Computed values

Formula & Space group & Case & Method & Remark & Result \\
\hline
β-Ga2O3 & No. 12 & Mo atom occupying a Ga lattice site, charge +1, spin 1, on the Ga site with 6 O at a mean 2.00 Å, about C1 symmetry, nucleus: Ga with 4 O at 1.82 to 1.87 Å, 3.36 Å from the atom with the most spin & r²SCAN on HSE06 geometries & - & e²qQ/h for ⁶⁹Ga 19.2 MHz; net unpaired spin inside the atomic Voronoi polyhedron 0.007 electrons \\
wurtzite AlN & P63mc & Li on Al's site, charge +1, spin 3/2, about C3v symmetry, nucleus: Al with 4 N at 1.87 to 1.91 Å, 3.14 Å from the atom with the most spin, mean of 3 alike & HSE & the isotropic part lacks core polarization & principal ²⁷Al hyperfine coupling of smallest magnitude -1.58 MHz; intermediate-magnitude principal value of the ²⁷Al hyperfine tensor -2.42 MHz; principal ²⁷Al hyperfine coupling of largest magnitude -2.76 MHz \\
p(2×2) asymmetric-dimer phase of clean Si0.5Ge0.5(100) & - & C atom (in C8H13Pt; bonded to 3 C) of reacted Pt(MeCp)Me3 (split into C8H13Pt (on Ge and Si) and CH3 (on Si)), adsorption density 0.82 nm⁻² & r²SCAN+rVV10 & one random arrangement of the alloy; other products may be lower & smallest bonded C–C distance 1.41 Å; longest C–C bond length 1.49 Å; perpendicular height above the outermost heavy atom of the adsorbate-free substrate 2.7 Å \\
BAs (F-43m) with Zn on 1.56% of the B sites (5.7×10²⁰ cm⁻³) & - & periodic array of neutral dopants, at the undoped r2SCAN lattice, no spin-orbit coupling & LAK on r²SCAN geometries & not checked against measurements & spectral weight of the unfolded band at the Fermi surface 70 %; Zn-projected weight of the band at EF 6.9 %; projected weight of the undoped band on the atom to be replaced, at the Fermi surface 0.7 % \\
amorphous In-Ga oxide (In:Ga = 1:1) & - & O atom (bonded to 2 In and 1 Ga; 3.04 Å from the defect) at an O vacancy (charge 0; the missing O was bonded to 3 In and 1 Ga; nearest metals In at 1.6 Å, In at 2.0 Å, Ga at 2.4 Å, In at 2.4 Å and In at 3.7 Å) & r²SCAN & not checked against measurements; a learned potential made the glass; with the core hole its sign may differ & O 1s binding energy shift without final-state effects, relative to the O average in the defect-free film 0.25 eV; initial-state oxygen 1s core-electron binding energy minus that of the same atom without the defect 0.10 eV \\
c-In2O3 & - & N atom occupying an O lattice site, spin magnetic moments of 0 and 1 μB in charge states +5 and +4, respectively & r²SCAN + one-dimensional multiphonon theory with HSE06 coupling & it has rearranged away from the named sites; an unsure charge correction; one charge would lose its carrier to a band; the same atoms are lower as another defect; from an extrapolated curve; other routes probably dominate; depends on where the coupling is taken; such values missed their lab check badly, and real capture can be far faster & direct multiphonon electron capture cross-section at 300 K, charge state +5 2.4e-17 cm² \\
CH3OH(ads) → CH3O(ads) + H(ads) on Al-terminated NiAl(100) & - & - & harmonic transition-state theory on r²SCAN+rVV10//rev-vdW-DF2 & the same calculation in rev-vdW-DF2 missed its lab check on barriers & lg(k_fwd/s⁻¹) at 200 °C 11.1; lg(k_fwd/s⁻¹) at 300 °C 11.4; lg(k_fwd/s⁻¹) at 400 °C 11.6; log10 of the reverse rate constant in s⁻¹ at 300 °C, per site at unit coverages -2.8; log10 of the reactive uptake coefficient per gas-surface collision at T = 300 °C 0.0 \\
rhombohedral BaO3Ti & - & Au atom occupying a Ti lattice site & DD-RSH-CAM & a further charge may be stable & q_max (stable charge states) 1 e; lowest stable defect charge state -3 e \\